Compound, System, Theory, Remark, ¹¹⁵In C_Q [MHz], Asymmetry parameter η of the electric field gradient tensor
InGaZnO₄ in a low-density amorphous state at 5.24 g/cm³, "In atom (bonded to 5 O; 3.77 Å from the defect) at interstitial H (charge -1; as H on metal; nearest metals In at 1.8 Å, In at 1.9 Å, Zn at 2.8 Å, Zn at 3.0 Å and Zn at 3.3 Å)", r²SCAN, "such values missed their lab check, which had only other elements; a learned potential made the glass; usually not the lowest form at this charge; includes a lasting rearrangement of the glass", 262, 0.55